Computed values

At the r²SCAN level, Zr₄C₃P (space group P6₃/mmc) shows a ratio of absorption cross-section to particle volume for a small sphere suspended in water at wavelengths of 400 to 700 nm of 14 μm²/μm³ and a ratio of absorption cross-section to particle volume for a small sphere suspended in water at wavelengths of 700 to 1350 nm of 5.8 μm²/μm³.
At the r2SCAN+U level, Ba₂SrFe₂O₆ (barium strontium iron oxide) (space group I4/mmm) shows a ⟨V_Bader⟩(Ba) of 22.8 Å^3, a ⟨V_Bader⟩(Sr) of 15.7 Å^3, a ⟨V_Bader⟩(Fe) of 9.2 Å^3 and a ⟨V_Bader⟩(O) of 14.1 Å^3.
At the r2SCAN + spin-orbit coupling level, Ba3Pb2Cl10 (space group R-3m) shows a r2SCAN gap with SOC of 3.39 eV.
According to r2SCAN+U+rVV10, VF₄ (vanadium tetrafluoride) (space group Cmmm) has a mh* along c of 2.7 m_0 and a hole effective mass along a of 35 m_0.
At the r²SCAN level, Ba₅Au intermetallic (space group Cm) shows a density of states at the Fermi level of 0.51 per eV per atom.
At the r²SCAN level, ScMnCoC₂ (scandium manganese cobalt carbide) (space group I-4m2) shows a CIELAB lightness L* of 77, a CIE a* of -4, a yellowness (b*) of 13 and a C* (CIELAB color) of 14.
At the r²SCAN level, TiNi₉Al₂ intermetallic (space group P4/mmm) shows a hyperbolic bandwidth of 0.00 eV and an interband ε2 averaged over 800–2500 nm of 50.
According to r2SCAN+rVV10, Bi (bismuth) (space group Pnma) has a total DOS at the Fermi energy calculated with SOC of 0.29 per eV per atom.
According to r²SCAN, Rh₅Cu intermetallic (space group Cm) has a mean net atomic charge of Rh from Bader analysis of -0.05 e and a mean net atomic charge of Cu from Bader analysis of 0.24 e.
At the r²SCAN level, Zr2NiRuSb2 (space group I-42d) shows a ⟨V_Bader⟩(Zr) of 14.9 Å^3, a ⟨V_Bader⟩(Ni) of 16.4 Å^3, a ⟨V_Bader⟩(Ru) of 21.4 Å^3 and a ⟨V_Bader⟩(Sb) of 26.1 Å^3.
According to r2SCAN shifted to the HSE06 gap, KNaTl2O2 (space group Cm) has a long-wavelength limit of the optical refractive index n∞ of 2.24, an ε_inf of 5.04, an index of refraction n for 589 nm light of 2.49, a zero-frequency electronic birefringence Δn(0) of 0.073, a birefringence at a wavelength of 589 nm of 0.093 and a photon energy at which the direct absorption coefficient reaches 1 μm⁻¹ of 2.37 eV.
According to r²SCAN, YbPd₂SiP (space group I4mm) has an unscreened intraband plasma energy of 4.07 eV, a minimum unscreened ħω_p over polarizations of 3.68 eV, a ħω of the lowest plasmon of 16.31 eV, a plasmonic quality factor −ε1/ε2 at 633 nm of 0.12, a percentage of solar radiation absorbed by an opaque slab of 47 % and a luminous transmittance T_lum for a 10 nm thin film of 38 %.